Relaxed structures from a DFT study of Co at the coincidence interface of Ir(111) with Ti(0001)

They can include metastable forms and reference structures, such as a clean host or a free molecule. Learned potentials proposed many of the starting structures, and made any amorphous part.

A periodic cell (CoIr95Ti52, net moment 2.1 μB), relaxed in r2SCAN with the first 29 atoms held:
148
Lattice="10.8748 0 0 -5.4374 9.4178 0 -5.4374 3.1393 22.3239" pbc="T T T"
Ti -0.002 6.284 19.04
Ti -1.006 3.312 19.089
Ti 2.098 4.224 19.104
Ti -5.723 4.814 19.077
Ti -2.835 5.494 19.104
Ti 3.073 6.9 19.089
Ti -4.778 7.693 19.085
Ti -2.073 8.639 19.089
Ti 0.731 9.132 19.104
Ti -7.268 9.715 19.085
Ti -4.272 10.86 19.085
Ti -1.306 11.481 19.077
Ti -9.289 11.973 19.077
Ir 2.733 3.051 21.202
Ir 5.435 3.144 21.175
Ir -2.685 3.217 21.197
Ir 0.084 3.154 21.236
Ir -4.169 5.532 21.202
Ir -1.327 5.504 21.198
Ir 1.336 5.526 21.198
Ir 3.996 5.493 21.197
Ir -2.755 7.774 21.236
Ir -0.015 7.821 21.198
Ir 2.666 7.923 21.236
Ir -1.316 10.141 21.197
Ir 1.43 10.268 21.202
Ir -5.53 7.881 21.323
Ir -4.059 10.115 21.323
Ir -6.73 10.272 21.323
Ir -0.018 1.563 1.172
Ir 2.701 1.58 1.172
Ir 5.459 1.572 1.171
Ir 8.16 1.555 1.173
Ir -1.401 3.918 1.197
Ir 1.319 3.913 1.198
Ir 4.066 3.908 1.171
Ir 6.786 3.946 1.171
Ir -2.707 6.322 1.201
Ir 0.001 6.283 1.23
Ir 2.747 6.25 1.197
Ir 5.449 6.292 1.179
Ir 1.393 8.61 1.196
Ir 4.095 8.628 1.174
Ir -4.078 8.66 1.177
Ir -1.345 8.678 1.198
Ir 1.359 0.793 3.387
Ir 4.081 0.804 3.397
Ir 6.8 0.783 3.398
Ir 9.514 0.781 3.391
Ir -0.013 3.136 3.395
Ir 2.715 3.143 3.398
Ir 5.438 3.142 3.399
Ir 8.145 3.135 3.397
Ir -1.369 5.499 3.4
Ir 1.364 5.485 3.403
Ir 4.094 5.489 3.392
Ir 6.801 5.5 3.397
Ir 2.735 7.838 3.395
Ir -2.713 7.871 3.392
Ir 0.009 7.856 3.404
Ir 5.448 7.852 3.389
Ir -1.35 2.364 5.61
Ir 1.36 2.357 5.625
Ir 4.076 2.353 5.617
Ir 6.804 2.365 5.615
Ir -2.727 4.723 5.607
Ir 0.005 4.7 5.611
Ir 2.71 4.689 5.617
Ir 5.428 4.712 5.612
Ir -4.086 7.073 5.609
Ir -1.358 7.068 5.599
Ir 1.372 7.057 5.601
Ir 4.08 7.058 5.603
Ir -5.429 9.424 5.604
Ir -2.715 9.423 5.607
Ir 0.019 9.427 5.61
Ir 2.737 9.426 5.61
Ir -0.011 1.581 7.829
Ir 2.742 1.565 7.828
Ir 5.455 1.579 7.832
Ir 8.16 1.591 7.828
Ir -1.38 3.949 7.803
Co 1.353 3.872 7.772
Ir 4.07 3.899 7.824
Ir 6.779 3.934 7.827
Ir 2.708 6.228 7.797
Ir -2.738 6.308 7.802
Ir 0.006 6.276 7.765
Ir 5.424 6.263 7.826
Ir -1.315 8.645 7.803
Ir 1.405 8.638 7.807
Ir 4.094 8.613 7.826
Ir -4.061 8.657 7.828
Ir 1.302 5.371 9.944
Ir -1.363 5.568 9.992
Ir 0.104 7.806 10.014
Ir -0.089 3.124 10.084
Ir 2.676 3.073 10.106
Ir 5.437 3.135 10.148
Ir -2.736 3.23 10.118
Ir 4.002 5.428 10.106
Ir -4.117 5.556 10.12
Ir 2.773 7.776 10.078
Ir -5.421 7.877 10.119
Ir -2.677 7.915 10.085
Ir -6.777 10.165 10.123
Ir -4.11 10.201 10.12
Ir -1.262 10.158 10.122
Ir 1.44 10.208 10.118
Ti -2.098 2.063 12.214
Ti 0.988 2.989 12.224
Ti 3.838 3.73 12.229
Ti -4.147 4.226 12.25
Ti -1.209 4.851 12.248
Ti 1.783 6.012 12.182
Ti 4.676 6.573 12.216
Ti -3.394 7.077 12.237
Ti -0.674 8.021 12.238
Ti 2.35 8.803 12.227
Ti -2.609 10.222 12.213
Ti 0.284 10.894 12.248
Ti -5.44 9.418 12.281
Ti 0.001 6.282 14.446
Ti -3.762 2.61 14.495
Ti -0.861 3.316 14.525
Ti 2.077 4.176 14.476
Ti 5.055 4.861 14.497
Ti -2.897 5.554 14.501
Ti 2.968 7.03 14.514
Ti -2.164 8.506 14.523
Ti 0.783 9.157 14.497
Ti -7.133 9.865 14.546
Ti -4.222 10.668 14.547
Ti -1.315 11.388 14.492
Ti -4.993 7.745 14.55
Ti 0.845 2.979 16.79
Ti 3.749 3.684 16.823
Ti -4.139 4.326 16.825
Ti -1.23 5.049 16.769
Ti 1.679 5.843 16.768
Ti -6.244 6.558 16.822
Ti -3.301 7.209 16.798
Ti -0.469 7.961 16.766
Ti 2.438 8.673 16.793
Ti -2.561 10.166 16.825
Ti 0.364 10.847 16.824
Ti -7.528 11.548 16.826
Ti -5.446 9.428 16.864

A periodic cell (CoIr95Ti52, net moment 2.1 μB), relaxed in r2SCAN with the first 29 atoms held:
148
Lattice="10.8748 0 0 -5.4374 9.4178 0 -5.4374 3.1393 22.3239" pbc="T T T"
Ti -0.002 6.284 19.04
Ti -1.006 3.312 19.089
Ti 2.098 4.224 19.104
Ti -5.723 4.814 19.077
Ti -2.835 5.494 19.104
Ti 3.073 6.9 19.089
Ti -4.778 7.693 19.085
Ti -2.073 8.639 19.089
Ti 0.731 9.132 19.104
Ti -7.268 9.715 19.085
Ti -4.272 10.86 19.085
Ti -1.306 11.481 19.077
Ti -9.289 11.973 19.077
Ir 2.733 3.051 21.202
Ir 5.435 3.144 21.175
Ir -2.685 3.217 21.197
Ir 0.084 3.154 21.236
Ir -4.169 5.532 21.202
Ir -1.327 5.504 21.198
Ir 1.336 5.526 21.198
Ir 3.996 5.493 21.197
Ir -2.755 7.774 21.236
Ir -0.015 7.821 21.198
Ir 2.666 7.923 21.236
Ir -1.316 10.141 21.197
Ir 1.43 10.268 21.202
Ir -5.53 7.881 21.323
Ir -4.059 10.115 21.323
Ir -6.73 10.272 21.323
Ir -0.017 1.561 1.178
Ir 2.698 1.579 1.173
Ir 5.455 1.572 1.17
Ir 8.154 1.553 1.177
Ir -1.403 3.923 1.202
Ir 1.317 3.913 1.196
Ir 4.063 3.909 1.172
Ir 6.782 3.947 1.171
Ir -2.714 6.325 1.195
Ir -0.002 6.283 1.231
Ir 2.744 6.25 1.198
Ir 5.449 6.294 1.173
Ir 1.39 8.608 1.195
Ir 4.093 8.625 1.173
Ir -4.08 8.656 1.172
Ir -1.349 8.676 1.2
Ir 1.351 0.795 3.389
Ir 4.078 0.799 3.398
Ir 6.797 0.784 3.392
Ir 9.507 0.779 3.388
Ir -0.02 3.134 3.395
Ir 2.713 3.14 3.399
Ir 5.433 3.139 3.399
Ir 8.137 3.134 3.394
Ir -1.373 5.494 3.399
Ir 1.358 5.489 3.405
Ir 4.085 5.487 3.396
Ir 6.795 5.499 3.396
Ir 2.728 7.839 3.395
Ir -2.717 7.87 3.394
Ir 0.001 7.859 3.405
Ir 5.443 7.851 3.389
Ir 1.354 2.337 5.608
Ir 4.077 2.339 5.62
Ir -1.366 2.358 5.607
Ir 6.796 2.357 5.613
Ir -2.734 4.723 5.605
Ir -0.014 4.706 5.598
Ir 2.71 4.69 5.611
Ir 5.426 4.709 5.615
Ir -4.088 7.075 5.608
Ir -1.366 7.081 5.609
Ir 1.358 7.067 5.604
Ir 4.071 7.062 5.607
Ir -5.439 9.42 5.602
Ir -2.712 9.412 5.617
Ir 0 9.418 5.628
Ir 2.723 9.426 5.607
Ir -0.02 1.568 7.827
Ir 2.739 1.552 7.828
Ir 5.446 1.574 7.825
Ir 8.144 1.584 7.828
Ir 1.343 3.882 7.803
Ir 4.073 3.899 7.832
Ir 6.775 3.934 7.826
Ir -1.397 3.956 7.802
Ir 2.702 6.238 7.808
Ir -2.748 6.317 7.795
Ir -0.009 6.287 7.768
Ir 5.419 6.269 7.829
Ir -4.069 8.65 7.822
Co -1.321 8.648 7.777
Ir 1.392 8.641 7.801
Ir 4.082 8.615 7.828
Ir 1.286 5.427 10.008
Ir -1.385 5.593 9.994
Ir 0.069 7.831 9.97
Ir -2.654 7.935 10.028
Ir -0.087 3.13 10.08
Ir 2.687 3.068 10.128
Ir 5.436 3.144 10.149
Ir -2.737 3.232 10.114
Ir 4.002 5.436 10.116
Ir -4.127 5.558 10.118
Ir 2.766 7.779 10.094
Ir -5.427 7.88 10.123
Ir -6.775 10.174 10.12
Ir -4.103 10.19 10.116
Ir -1.265 10.153 10.107
Ir 1.43 10.198 10.118
Ti -2.081 2.074 12.217
Ti 1.012 2.989 12.229
Ti 3.856 3.741 12.248
Ti -4.121 4.234 12.249
Ti -1.155 4.859 12.238
Ti 1.843 5.999 12.235
Ti 4.72 6.576 12.217
Ti -3.353 7.08 12.185
Ti -0.641 8.029 12.216
Ti 2.391 8.818 12.238
Ti -2.586 10.23 12.211
Ti 0.294 10.906 12.241
Ti -5.424 9.433 12.282
Ti -3.749 2.613 14.496
Ti -0.841 3.322 14.523
Ti 2.09 4.166 14.493
Ti 5.072 4.868 14.499
Ti -2.877 5.565 14.485
Ti 0.015 6.294 14.456
Ti 3.005 7.039 14.526
Ti -4.958 7.749 14.541
Ti -2.143 8.501 14.508
Ti 0.803 9.159 14.493
Ti -4.202 10.672 14.549
Ti -1.294 11.387 14.494
Ti -7.111 9.873 14.551
Ti 0.85 2.977 16.795
Ti 3.762 3.684 16.825
Ti -4.129 4.331 16.823
Ti -1.223 5.049 16.767
Ti 1.688 5.845 16.77
Ti -6.229 6.561 16.824
Ti -3.287 7.21 16.792
Ti -0.462 7.968 16.764
Ti 2.443 8.677 16.794
Ti -2.553 10.163 16.822
Ti 0.375 10.847 16.824
Ti -7.518 11.551 16.827
Ti -5.436 9.424 16.864

A periodic cell (CoIr95Ti52, net moment 1.7 μB), relaxed in r2SCAN with the first 29 atoms held:
148
Lattice="10.8748 0 0 -5.4374 9.4178 0 -5.4374 3.1393 22.3239" pbc="T T T"
Ti -0.002 6.284 19.04
Ti -1.006 3.312 19.089
Ti 2.098 4.224 19.104
Ti -5.723 4.814 19.077
Ti -2.835 5.494 19.104
Ti 3.073 6.9 19.089
Ti -4.778 7.693 19.085
Ti -2.073 8.639 19.089
Ti 0.731 9.132 19.104
Ti -7.268 9.715 19.085
Ti -4.272 10.86 19.085
Ti -1.306 11.481 19.077
Ti -9.289 11.973 19.077
Ir 2.733 3.051 21.202
Ir 5.435 3.144 21.175
Ir -2.685 3.217 21.197
Ir 0.084 3.154 21.236
Ir -4.169 5.532 21.202
Ir -1.327 5.504 21.198
Ir 1.336 5.526 21.198
Ir 3.996 5.493 21.197
Ir -2.755 7.774 21.236
Ir -0.015 7.821 21.198
Ir 2.666 7.923 21.236
Ir -1.316 10.141 21.197
Ir 1.43 10.268 21.202
Ir -5.53 7.881 21.323
Ir -4.059 10.115 21.323
Ir -6.73 10.272 21.323
Ir -0.019 1.568 1.172
Ir 2.7 1.584 1.173
Ir 5.458 1.577 1.171
Ir 8.159 1.56 1.173
Ir -1.403 3.924 1.198
Ir 1.318 3.918 1.196
Ir 4.065 3.913 1.172
Ir 6.785 3.951 1.171
Ir -2.712 6.33 1.199
Ir -0.001 6.288 1.231
Ir 2.746 6.256 1.198
Ir 5.45 6.299 1.174
Ir 1.392 8.614 1.196
Ir 4.095 8.632 1.174
Ir -4.078 8.662 1.173
Ir -1.347 8.681 1.198
Ir 1.356 0.803 3.388
Ir 4.082 0.81 3.394
Ir 6.799 0.791 3.396
Ir 9.511 0.788 3.39
Ir -0.018 3.142 3.392
Ir 2.716 3.149 3.399
Ir 5.438 3.15 3.397
Ir 8.142 3.142 3.396
Ir -1.367 5.505 3.404
Ir 1.363 5.495 3.402
Ir 4.089 5.495 3.395
Ir 6.798 5.508 3.399
Ir 2.734 7.846 3.395
Ir -2.716 7.878 3.396
Ir 0.008 7.864 3.403
Ir 5.444 7.858 3.389
Ir -1.358 2.37 5.608
Ir 1.36 2.353 5.609
Ir 4.08 2.357 5.615
Ir 6.801 2.372 5.613
Ir -2.733 4.734 5.605
Ir -0.008 4.718 5.596
Ir 2.715 4.699 5.611
Ir 5.429 4.719 5.612
Ir -4.09 7.083 5.608
Ir -1.362 7.085 5.602
Ir 1.369 7.072 5.604
Ir 4.076 7.069 5.609
Ir -5.436 9.43 5.606
Ir -2.715 9.428 5.599
Ir 0.018 9.436 5.611
Ir 2.735 9.435 5.609
Ir -0.019 1.585 7.832
Ir 2.736 1.58 7.832
Ir 5.456 1.592 7.83
Ir 8.158 1.601 7.832
Ir 1.345 3.892 7.815
Ir 4.078 3.908 7.834
Ir 6.781 3.95 7.825
Ir -1.392 3.971 7.801
Ir 2.711 6.24 7.811
Ir -2.748 6.323 7.808
Ir 0 6.294 7.778
Ir 5.422 6.277 7.83
Ir 4.094 8.626 7.837
Ir -4.062 8.666 7.826
Ir -1.32 8.666 7.811
Ir 1.405 8.655 7.806
Co 2.675 3.088 9.99
Ir 1.295 5.437 10.007
Ir -1.382 5.608 10.013
Ir 0.095 7.846 10.012
Ir 5.457 3.144 10.126
Ir -0.083 3.153 10.068
Ir -2.73 3.251 10.136
Ir 3.98 5.404 10.125
Ir -4.136 5.567 10.126
Ir 2.785 7.775 10.088
Ir -5.403 7.917 10.135
Ir -2.683 7.96 10.082
Ir -6.762 10.195 10.132
Ir -1.281 10.213 10.137
Ir 1.447 10.227 10.126
Ir -4.087 10.252 10.142
Ti -2.1 2.049 12.225
Ti 1.007 2.928 12.199
Ti 3.842 3.675 12.164
Ti -1.155 4.822 12.24
Ti 4.702 6.546 12.205
Ti -3.359 7.033 12.218
Ti 2.353 8.788 12.23
Ti -2.621 10.126 12.241
Ti 0.279 10.854 12.245
Ti -4.146 4.201 12.25
Ti 1.843 5.952 12.253
Ti -0.655 7.949 12.253
Ti -5.457 9.393 12.298
Ti -3.763 2.58 14.498
Ti -0.837 3.296 14.525
Ti 2.093 4.116 14.47
Ti 5.026 4.83 14.475
Ti -2.887 5.516 14.491
Ti -0.003 6.253 14.471
Ti 3 7.029 14.527
Ti -4.969 7.708 14.55
Ti -2.15 8.465 14.536
Ti 0.789 9.123 14.499
Ti -1.307 11.372 14.485
Ti -7.136 9.842 14.558
Ti -4.231 10.643 14.553
Ti 0.847 2.97 16.793
Ti 3.756 3.67 16.822
Ti -4.143 4.318 16.82
Ti -1.235 5.03 16.774
Ti 1.691 5.825 16.764
Ti -6.235 6.544 16.821
Ti -3.293 7.193 16.798
Ti -0.463 7.954 16.775
Ti 2.435 8.663 16.798
Ti -2.557 10.16 16.822
Ti 0.366 10.832 16.822
Ti -7.521 11.541 16.826
Ti -5.44 9.409 16.864

A periodic cell (CoIr96Ti52, net moment 2.5 μB), relaxed in r2SCAN with the first 29 atoms held:
149
Lattice="10.8748 0 0 -5.4374 9.4178 0 -5.4374 3.1393 22.3239" pbc="T T T"
Ti -0.002 6.284 19.04
Ti -1.006 3.312 19.089
Ti 2.098 4.224 19.104
Ti -5.723 4.814 19.077
Ti -2.835 5.494 19.104
Ti 3.073 6.9 19.089
Ti -4.778 7.693 19.085
Ti -2.073 8.639 19.089
Ti 0.731 9.132 19.104
Ti -7.268 9.715 19.085
Ti -4.272 10.86 19.085
Ti -1.306 11.481 19.077
Ti -9.289 11.973 19.077
Ir 2.733 3.051 21.202
Ir 5.435 3.144 21.175
Ir -2.685 3.217 21.197
Ir 0.084 3.154 21.236
Ir -4.169 5.532 21.202
Ir -1.327 5.504 21.198
Ir 1.336 5.526 21.198
Ir 3.996 5.493 21.197
Ir -2.755 7.774 21.236
Ir -0.015 7.821 21.198
Ir 2.666 7.923 21.236
Ir -1.316 10.141 21.197
Ir 1.43 10.268 21.202
Ir -5.53 7.881 21.323
Ir -4.059 10.115 21.323
Ir -6.73 10.272 21.323
Ir 8.152 1.546 1.168
Ir -0.026 1.554 1.171
Ir 2.693 1.572 1.169
Ir 5.451 1.565 1.167
Ir -1.409 3.911 1.193
Ir 1.311 3.905 1.194
Ir 4.06 3.902 1.169
Ir 6.78 3.94 1.167
Ir 2.74 6.242 1.194
Ir -2.718 6.318 1.194
Ir -0.006 6.276 1.228
Ir 5.446 6.285 1.171
Ir -4.084 8.649 1.172
Ir 1.385 8.601 1.193
Ir 4.089 8.616 1.171
Ir -1.353 8.67 1.195
Ir 1.348 0.782 3.381
Ir 4.073 0.79 3.391
Ir 6.79 0.768 3.391
Ir 9.5 0.767 3.383
Ir -0.027 3.123 3.39
Ir 2.706 3.13 3.389
Ir 5.429 3.129 3.394
Ir 8.133 3.122 3.386
Ir -1.375 5.485 3.396
Ir 1.352 5.476 3.398
Ir 4.079 5.476 3.392
Ir 6.79 5.487 3.389
Ir -0.001 7.843 3.401
Ir 2.722 7.823 3.387
Ir 5.435 7.838 3.385
Ir -2.721 7.856 3.393
Ir -1.376 2.333 5.596
Ir 1.345 2.328 5.593
Ir 4.071 2.335 5.609
Ir 6.79 2.343 5.608
Ir -2.746 4.703 5.595
Ir -0.022 4.681 5.596
Ir 2.709 4.681 5.592
Ir 5.423 4.695 5.607
Ir 1.357 7.039 5.606
Ir 4.069 7.046 5.6
Ir -4.093 7.053 5.599
Ir -1.37 7.056 5.602
Ir -5.446 9.398 5.591
Ir -2.722 9.405 5.598
Ir 0.009 9.408 5.601
Ir 2.719 9.404 5.599
Ir -0.029 1.548 7.81
Ir 2.706 1.551 7.812
Ir 5.437 1.55 7.827
Ir 8.13 1.551 7.836
Ir -1.392 3.896 7.789
Ir 1.33 3.876 7.8
Ir 4.051 3.894 7.823
Ir 6.766 3.912 7.816
Ir -0.023 6.23 7.791
Ir 2.698 6.213 7.808
Ir -2.731 6.279 7.814
Ir 5.411 6.253 7.816
Ir -4.079 8.632 7.811
Ir -1.332 8.626 7.799
Ir 1.376 8.599 7.817
Ir 4.073 8.598 7.819
Co -0.132 3.078 9.881
Ir -1.425 5.445 10.032
Ir 0.051 7.779 10.024
Ir -2.693 7.9 10.041
Ir -2.765 3.15 10.069
Ir 2.643 3.061 10.106
Ir 5.394 3.124 10.099
Ir 1.269 5.38 10.056
Ir 4.01 5.419 10.139
Ir -4.136 5.549 10.061
Ir 2.759 7.759 10.07
Ir -5.434 7.879 10.103
Ir -6.802 10.175 10.128
Ir -4.133 10.193 10.107
Ir -1.344 10.206 10.085
Ir 1.384 10.161 10.152
Ti 0.853 3.27 12.034
Ti -0.414 6.175 12.134
Ti -0.681 8.693 12.129
Ti -2.226 1.89 12.249
Ti -4.346 4.283 12.185
Ti 2.208 5.941 12.239
Ti 4.82 6.646 12.242
Ti -3.276 7.127 12.19
Ti 2.313 8.721 12.239
Ti 3.789 3.708 12.278
Ti -5.444 9.463 12.276
Ti -2.746 10.446 12.253
Ti 0.334 11.048 12.287
Ir -1.911 4.327 12.476
Ti -3.722 2.732 14.527
Ti -0.804 3.387 14.502
Ti 2.078 4.117 14.462
Ti 5.021 4.908 14.517
Ti -2.873 5.6 14.49
Ti -2.118 8.555 14.473
Ti 0.887 9.275 14.525
Ti -4.257 10.793 14.512
Ti -1.231 11.386 14.531
Ti 3.091 7.068 14.552
Ti -4.88 7.812 14.556
Ti -7.089 9.844 14.581
Ti 0.139 6.392 14.686
Ti 0.852 3.014 16.794
Ti 3.76 3.7 16.824
Ti -4.129 4.37 16.822
Ti -1.275 5.024 16.777
Ti 1.772 5.828 16.783
Ti -6.19 6.601 16.832
Ti -3.231 7.232 16.797
Ti -0.47 8.083 16.775
Ti 2.424 8.665 16.8
Ti -2.578 10.183 16.811
Ti 0.403 10.878 16.839
Ti -7.513 11.557 16.82
Ti -5.417 9.457 16.865

A periodic cell (Ir96Ti52), relaxed in r2SCAN with the first 29 atoms held:
148
Lattice="10.8748 0 0 -5.4374 9.4178 0 -5.4374 3.1393 22.3239" pbc="T T T"
Ti -0.002 6.284 19.04
Ti -1.006 3.312 19.089
Ti 2.098 4.224 19.104
Ti -5.723 4.814 19.077
Ti -2.835 5.494 19.104
Ti 3.073 6.9 19.089
Ti -4.778 7.693 19.085
Ti -2.073 8.639 19.089
Ti 0.731 9.132 19.104
Ti -7.268 9.715 19.085
Ti -4.272 10.86 19.085
Ti -1.306 11.481 19.077
Ti -9.289 11.973 19.077
Ir 2.733 3.051 21.202
Ir 5.435 3.144 21.175
Ir -2.685 3.217 21.197
Ir 0.084 3.154 21.236
Ir -4.169 5.532 21.202
Ir -1.327 5.504 21.198
Ir 1.336 5.526 21.198
Ir 3.996 5.493 21.197
Ir -2.755 7.774 21.236
Ir -0.015 7.821 21.198
Ir 2.666 7.923 21.236
Ir -1.316 10.141 21.197
Ir 1.43 10.268 21.202
Ir -5.53 7.881 21.323
Ir -4.059 10.115 21.323
Ir -6.73 10.272 21.323
Ir -0.023 1.56 1.173
Ir 2.695 1.575 1.171
Ir 5.452 1.568 1.17
Ir 8.154 1.55 1.172
Ir -1.406 3.914 1.199
Ir 1.312 3.908 1.196
Ir 4.059 3.904 1.17
Ir 6.781 3.941 1.169
Ir 2.738 6.245 1.199
Ir -2.715 6.321 1.197
Ir -0.005 6.279 1.231
Ir 5.445 6.288 1.184
Ir 1.386 8.603 1.196
Ir 4.09 8.622 1.174
Ir -4.083 8.651 1.173
Ir -1.352 8.672 1.198
Ir 1.35 0.788 3.386
Ir 4.073 0.796 3.395
Ir 6.79 0.774 3.396
Ir 9.501 0.774 3.389
Ir -0.025 3.126 3.402
Ir 2.706 3.133 3.397
Ir 5.431 3.133 3.395
Ir 8.136 3.127 3.394
Ir -1.375 5.489 3.405
Ir 1.352 5.48 3.404
Ir 4.08 5.481 3.397
Ir 6.789 5.493 3.389
Ir -0.001 7.848 3.408
Ir 2.721 7.83 3.394
Ir 5.437 7.846 3.387
Ir -2.721 7.862 3.396
Ir 1.346 2.336 5.615
Ir 4.07 2.342 5.615
Ir -1.366 2.352 5.615
Ir 6.795 2.355 5.615
Ir -2.75 4.717 5.591
Ir -0.016 4.691 5.607
Ir 2.718 4.696 5.589
Ir 5.422 4.705 5.609
Ir 1.349 7.043 5.619
Ir -4.095 7.06 5.607
Ir -1.373 7.056 5.611
Ir 4.067 7.054 5.605
Ir -5.445 9.396 5.579
Ir -2.725 9.41 5.606
Ir 0.006 9.416 5.611
Ir 2.723 9.415 5.609
Ir -0.023 1.558 7.844
Ir 2.728 1.556 7.838
Ir 5.44 1.572 7.833
Ir 8.136 1.57 7.822
Ir 1.352 3.866 7.83
Ir 4.069 3.898 7.828
Ir 6.765 3.929 7.809
Ir 2.695 6.218 7.815
Ir -2.75 6.288 7.829
Ir -0.035 6.252 7.811
Ir 5.407 6.26 7.828
Ir -4.075 8.641 7.819
Ir -1.331 8.635 7.811
Ir 1.392 8.625 7.811
Ir 4.079 8.606 7.827
Ir -1.389 3.918 7.858
Ti -0.137 3.15 9.942
Ir 1.254 5.399 10.002
Ir 0.07 7.797 10.001
Ir -2.759 3.162 10.07
Ir 3.98 5.415 10.133
Ir -4.125 5.542 10.106
Ir -1.428 5.528 10.067
Ir 2.758 7.773 10.106
Ir -5.428 7.881 10.103
Ir -2.697 7.906 10.099
Ir -4.106 10.179 10.106
Ir -1.291 10.157 10.121
Ir 1.424 10.178 10.127
Ir 2.68 3.051 10.155
Ir 5.42 3.137 10.181
Ir -6.796 10.183 10.155
Ti -2.139 2.12 12.235
Ti -4.054 4.242 12.221
Ti 1.912 5.982 12.246
Ti 4.737 6.615 12.191
Ti -3.349 7.097 12.242
Ti -0.647 7.996 12.237
Ti -2.59 10.178 12.239
Ti 0.28 10.898 12.238
Ti 1.15 2.95 12.266
Ti 3.902 3.768 12.292
Ti 2.393 8.817 12.256
Ti -5.437 9.523 12.27
Ir -0.468 4.934 12.472
Ti -3.818 2.614 14.517
Ti -0.861 3.407 14.459
Ti 2.06 4.206 14.497
Ti 5.134 4.938 14.493
Ti -2.759 5.529 14.465
Ti 0.018 6.323 14.504
Ti 3.024 7.05 14.527
Ti -4.967 7.789 14.546
Ti -2.125 8.53 14.545
Ti 0.805 9.194 14.498
Ti -1.304 11.392 14.502
Ti -7.098 9.88 14.562
Ti -4.218 10.683 14.552
Ti 0.837 2.999 16.796
Ti 3.775 3.696 16.807
Ti -4.105 4.357 16.812
Ti -1.224 5.047 16.762
Ti 1.715 5.865 16.791
Ti -6.229 6.584 16.824
Ti -3.274 7.187 16.768
Ti -0.453 8.003 16.783
Ti 2.437 8.688 16.794
Ti -2.559 10.186 16.831
Ti 0.365 10.849 16.833
Ti -7.502 11.564 16.811
Ti -5.424 9.427 16.868
